Calculated properties

With HISS, we obtain for SrIrNiSb2 (100) [P4/nmm, #129] (11.4 Å thick film) a computed band gap of 0.0 eV.

With r2SCAN+rVV10, we obtain for GeSbTe3 [P21/m, #11] a density of states within about 0.4 eV of the Fermi level of 0.475 states/eV per atom.

With N12, we obtain for a neutral nickel vacancy (VNi) in K2NiF4-type Rb2NiF4 (28-site supercell, all Δμ = 0 relative to the elemental phases) (remark: doubtful: it includes the strain energy of another functional's geometry) a formation energy of 2.5 eV.

Calculations on neutral yttrium on the zinc site (YZn) in Y3Zn2Si4 [C2/m, #12] (27-site supercell, all Δμ = 0 relative to the elemental phases) with SevenNet-l3i5 (machine-learned potential) yield a formation energy of 1.9 eV.

With r²SCAN, we obtain for Sn3TeSe3 (001) [P21/m, #11] (11.6 Å thick film) a work function of 4.6 eV.

Calculations on Sc5C (11-20) [R-3m, #166] (8.1 Å thick film) with HSE06 yield a work function of 3.1 eV.

With r²SCAN, we obtain for a neutral Zr-on-Ta antisite in ZrTaIr2 [P4/mmm] (32-atom cell) a mean outward shift of the defect site's first shell of neighbours of 0.038 Å and a largest shift of a host atom of 0.065 Å.

Calculations on a neutral O vacancy in HCuOF [P21/c] (32-atom cell, from the pure elements) with HSE06 yield a formation energy of 4.0 eV.

With r²SCAN, we obtain for indium substituting for tin (InSn) in PtAu2Sn3 [R-3c, #167] (site fraction 1/12) a lattice constant a of 7.323 Å, a lattice constant c of 16.89 Å, a mean distance from the doped site to its 6 nearest neighbours of 2.826 Å and a change in volume per atom of -0.231 %.

With PBEsol, we obtain for P substituting for O (next to 1 In and 2 Ta) in wolframite InTaO4 [P2/c] (6.25% P) (remark: doubtful: the cell isn't fully relaxed) a net spin moment of the cell of 1 μB and a largest spin moment on one atom of 0.360 μB.

Calculations on NiRe2O8 [P-3m1] with r2SCAN+rVV10 yield a computed widest gap near the Fermi level of 2.914 eV and a computed gap between filled and empty levels of 2.914 eV.

With PBEsol, we obtain for TlHgInBr3Cl3 [P1, #1] a hole mass (harmonic mean over directions) of 0.941 m_e, a shear modulus (Hill average) of 4.63 GPa, a Young's modulus (Hill average) of 12.58 GPa, an energy of mixing from TlHgInCl6 and TlHgInBr6 in the P312 structure of -2.326 meV/atom, a Poisson's ratio (Hill average) of 0.359 and a transverse speed of sound in a polycrystal of 0.963 km/s.